Calculated properties

NaCl-type ScS, (110) facet, 14.6 Å thick layer | DFT-PBEsol | work function Φ: 3.13 eV